ZnCd3SeTe3 (space group Pmm2)
functional: RS-DDH
calculated band gap: 1.53 eV

RuV5 (space group Cmmm), -1.5% biaxial strain in the (100) plane
functional: PBEsol
calculated band gap: 0.00 eV